At the GGA-PBE level, Sr4Bi2O in I4/mmm shows a magnetic moment of 0.00 μB/atom.
At the r²SCAN level, LaYIr3Si in R-3m shows a formation energy of -0.92 eV/atom.
At the r2SCAN+U level, Ca2VO4 in P21/c shows a density of 3.50 g/cm³ and an energy above competing phases of 46 meV/atom.
According to r2SCAN+rVV10, cotunnite-type SnCl2 in Pnma has a shear modulus of 10 GPa and a Young's modulus of 25 GPa.
According to r2SCAN+U+rVV10, TlMnCl3 in Pnma has a magnetic moment of 0.00 μB/atom.
According to r²SCAN, TiTa3C4 in I4/mmm has a density of 12.19 g/cm³, an energy above competing phases of 0 meV/atom, a cohesive energy of 8.19 eV/atom and a states at Fermi level of 0.30 per eV per atom.
At the r²SCAN level, Ca2Lu2O5 in Cmcm shows a formation energy of -3.54 eV/atom.
According to r2SCAN+rVV10, Rb2Ni3O4 in Fddd has a volume of 15.1 Å³/atom.
At the r2SCANh level, CaCdB2O5 in P1 shows a volume of 11.5 Å³/atom.
According to r²SCAN, NiCN2 in R-3m has a largest atomic moment of 1.50 μB, a magnetisation of 0.00 T and a lead of parallel spins over the best other order of -117 meV per magnetic atom.
At the r2SCAN+U level, LuAc2WO6 in P2_1/c shows a bulk modulus of 160 GPa.
At the GGA-PBE level, CsCl-type CsBr in Pm-3m shows a volume of 42.3 Å³/atom.
At the HSE level, Cs2HgCl4 in Ama2 shows a computed least direct gap of 4.44 eV.
At the DD-r2SCANH with spin-orbit coupling level, LuZn3N3 in P6_3/mmc shows a computed band gap of 1.68 eV.
At the vdW-DF-cx level, TlAgSe in Pnma shows a magnetic moment of 0.00 μB/atom.
At the r²SCAN level, YHf2NbO8 in C2 shows a volume of 11.7 Å³/atom.